Cl6VZr [#163] by r2SCAN+U+rVV10 => volume 24.6 Å³/atom
Ac4N2S3 [C2/m] by r2SCAN => volume 28.2 Å³/atom